Crystal	Case	Theory	Remark	Result
Pt(C2H5)F5 adsorbed on Pt(111)	-	RPBE//rev-vdW-DF2	the same calculation in rev-vdW-DF2 missed its lab check	formation energy relative to Pt(s), CH₄(g), HF(g) and H₂(g) 6.37 eV
interstitial germanium close to the interface of a HfO₂/SiO₂ bilayer on (001)-oriented Si₀.₇₅Ge₀.₂₅ biaxially strained to the Si lattice constant	0.3 Å into the Si0.75Ge0.25 from interface 4, the lower (001) face of Si0.75Ge0.25 against SiO2, bonded to 3 Ge + 2 Si at charge +2, bonded to 1 Ge + 1 H + 1 Si at charge -1, Fermi level at the VBM of Si0.75Ge0.25, against Ge	HISS	one site in one model; the defect moves or rebonds away from this site; not checked against measurements	defect formation energy E_f for q = 0 2.26 eV; defect formation energy E_f for q = -1 4.10 eV
adsorbed (CH₃)₃CNH on the Al-terminated (110) surface of Al₃Ta at a preadsorbed Al coverage of 17.2 atoms nm⁻²	simulation cell of 1.4 nm² in the surface plane	r2SCAN+rVV10//rev-vdW-DF2	the same calculation in rev-vdW-DF2 missed its lab check on clean surfaces	formation energy relative to CH₄(g), NH₃(g) and H₂(g) 1.38 eV; change in adsorption energy relative to the clean surface (positive = weaker binding) -0.18 eV
cyclo[CCHCHCHCCHCHCH](ads) on Rh(100)	-	RPBE//rev-vdW-DF2	the same calculation in rev-vdW-DF2 missed its lab check	reaction energy of formation from gaseous CH₄ and gaseous H₂ 10.39 eV